First-principles data

BCl3 adsorbed on hydroxylated α-Al2O3(0001), with 5.1 terminal OH and 5.1 bridging OH per nm², coverage 0.73 per nm², intact by r2SCAN+rVV10 (remark: at best metastable, as a reacted form is lower in r2SCAN+rVV10) -> deformation energy of the surface 0.47 eV, deformation energy of the adsorbate 1.30 eV, interaction energy of the deformed adsorbate and surface -3.15 eV, nonlocal dispersion term of the adsorption energy -0.35 eV, zero-point energy change on adsorption 0.03 eV, highest harmonic wavenumber of the adsorbate 867 cm-1